Calculated properties

- interstitial Bi in amorphous W₃₉Si₂₃N₃₈, initial guess: largest voids, structure relaxed, mean across sites: r2SCAN (remark: this method missed its lab check; a learned potential made the glass; an estimate, as the glass settled further at some sites; the glass settled further at some sites; single hops understate the barrier to diffusion) transition-state solution energy for the easiest hop, relative to bulk bismuth 4.21 eV
- an extra Pd atom in amorphous Ru70Ta30, relaxed from the largest voids, mean over sites: PBEsol on r2SCAN geometries (remark: not checked against measurements; a learned potential made the glass; some hops end in hardly any well) transition-state solution energy for the easiest hop, relative to bulk palladium 1.94 eV